| crystal | space group | theory | formation energy from the elements [eV/atom] |
|---|---|---|---|
| CuPb4O5 | P4 | r²SCAN+rVV10 | -1.08 |